DFT results

With r2SCAN+rVV10, we obtain for a surface C atom (bonded to 4 H; 2.3 Å below the adsorbate-free surface's top heavy atom) beside reacted atomic H (turned into CH4 (with CH3 from the slab, with no bond to the surface)) on amorphous SiO2 with 4.1 Si-CH3 per nm² (coverage 0.69 per nm²) (remark: one small patch, and a learned potential made the glass; other products may be lower) a carbon–hydrogen bond length of 1.09 Å.